| Compound | Symmetry | Case | Functional | Result |
|---|---|---|---|---|
| Li2Mg | Fd-3m | biaxially strained by -1% in the (001) plane | r2SCAN | density of states within about 0.2 eV of the Fermi level 0.470 states/eV per atom; energy relative to the unstrained cell 0.457 meV/atom; mean in-plane stress, positive in tension -0.386 GPa |
| SnNiBaTe4 | I-4 | biaxially strained by +0.75% in the (001) plane | PBE | density of states within about 0.2 eV of the Fermi level 0.415 states/eV per atom; energy relative to the unstrained cell 0.343 meV/atom; mean in-plane stress, positive in tension 0.279 GPa |
| ReSTe | - | free-standing 2D crystal, at the lattice parameters of WSTe | LDA | density of states within about 0.2 eV of the Fermi level 1.001 states/eV per atom |
| Al2AsSb | Cm | - | r2SCAN | density of states within about 0.2 eV of the Fermi level 0.339 states/eV per atom |
| Rh2Ir | P-3m1 | biaxially strained by -0.8% in the (0001) plane | PW91 | density of states within about 0.2 eV of the Fermi level 1.206 states/eV per atom |
| PdCo3Si4 | R3 | - | PBEsol | density of states within about 0.2 eV of the Fermi level 0.432 states/eV per atom |
| PdPt3GeSi3 | Pm | ε = +2% along [010], all other strain components zero | r2SCAN | density of states within about 0.2 eV of the Fermi level 0.236 states/eV per atom; energy relative to the unstrained cell 4.330 meV/atom; uniaxial stress, positive in tension 4.591 GPa |
| Al2CuAg | P-6m2 | biaxially strained by +2% in the (10-10) plane | LDA | density of states within about 0.2 eV of the Fermi level 0.257 states/eV per atom |